First-principles data

Q: What does DFT (PBEsol) give for the lead zinc tin selenide PbZnSn2Se4 (space group Pmmm, No. 47) (remark: without LO-TO splitting)?
A: The highest Γ-point phonon frequency is 153 cm⁻¹.

Task: estimate the GFN1-xTB (tight binding) result for the gallium indium phosphide Ga5In3P8 (space group P3m1, No. 156).
Answer: wavenumber of the lowest-lying optical phonon at the Brillouin zone centre (negative if imaginary) 28.75 cm⁻¹

Task: estimate the OFR2 result for HfRuIr6 (space group P4/mmm).
Answer: density of states within about 0.2 eV of the Fermi energy 0.806 states/eV per atom

Task: estimate the r²SCAN0+SOC result for Hg7S3SeTe3 (space group R3m, No. 160) (remark: doubtful: the k-mesh, or the interpolation on it, may be too coarse).
Answer: calculated minimum direct band gap 0.402 eV

Task: estimate the HISS result for the indium aluminum nitride In4AlN5 (space group R3m, No. 160) ([1-100] axis strained uniaxially by -1.5%).
Answer: calculated minimum direct band gap 1.729 eV, energy difference ΔE with respect to the unstrained lattice 1.909 meV atom⁻¹ and σ_uniaxial (tensile > 0) -2.836 GPa

Q: What does DFT (PBEsol) give for the cesium mercury indium chloride CsHgInCl6 (space group P312, No. 149)?
A: The K0 is 16 GPa.

Task: estimate the r2SCAN meta-GGA result for Fr2KAsH2F4 (space group I4/mmm, No. 139) (remark: without LO-TO splitting).
Answer: highest Γ-point phonon frequency 1217 cm⁻¹

Task: estimate the r²SCAN0 result for the zirconium titanium hafnium oxide Zr2TiHfO8 (space group C222, No. 21).
Answer: calculated energy gap 5.71 eV

Task: estimate the HSE06 hybrid DFT result for β-ErH2 (space group Fm-3m).
Answer: net magnetic moment μ 0.91 μB/atom

Task: estimate the PET-MAD-S 1.6 (machine-learned potential) result for In4GaP5 (space group I-4).
Answer: volume 24.5 Å^3/atom

Task: estimate the vdW-DF3-opt1 result for Pb2AsI (space group R3m, No. 160).
Answer: density of states within about 0.2 eV of the Fermi energy 0.058 states/eV per atom

In the lab, CaO2 (I4/mmm) shows a density of 3.23 g/cm³.
Q: What does r2SCAN meta-GGA give for the calcium oxide CaO2 (space group Immm, No. 71)?
A: The cell length a is 4.008 Å, the unit-cell parameter b is 4.185 Å, the unit-cell edge length c is 4.581 Å, the mass density is 3.115 g/cm^3, the average distance from each atom to its closest neighbor is 1.805 Å and the minimum distance from O to its nearest neighbors is 1.502 Å.